DFT results

We ran r²SCAN on interstitial B in 3C-SiC [F-43m] and found that its nearest-neighbour B–C distance, charge state +2 is 1.65 Å and its nearest-neighbour B–C distance, charge state +1 is 1.68 Å.